Calculated properties

formula	space group	theory	bulk modulus B<sub>0</sub> [GPa]
2H-TaTe2	P63/mmc	r2SCAN+D4	32
Sc<sub>3</sub>B<sub>4</sub>Se	R-3m	DFT (PBEsol)	162
In<sub>3</sub>Rh<sub>4</sub>Sb<sub>3</sub>Te<sub>6</sub>	R3	r2SCAN+rVV10	84
Ti<sub>15</sub>MoN<sub>17</sub>Br<sub>15</sub>	P4mm	r2SCAN meta-GGA	28
AuSi	Pmma	r2SCAN meta-GGA	110
K<sub>2</sub>(NO<sub>3</sub>)(N<sub>3</sub>)	P-42<sub>1</sub>m	r2SCAN+rVV10	28
W2RhPt3	Cm	r2SCAN meta-GGA	314
BaCd<sub>2</sub>Sb<sub>2</sub>	P-3m1	r2SCAN meta-GGA	41
SrTa<sub>2</sub>V<sub>2</sub>O<sub>11</sub>	Cc	r2SCAN+U	65
KNaSn<sub>2</sub>Cl<sub>6</sub>	R3	r2SCAN+rVV10	11
Ti<sub>3</sub>BeB<sub>5</sub>	Amm2	r2SCAN meta-GGA	234
KCdInSe<sub>3</sub>	Cc	r2SCAN+rVV10	28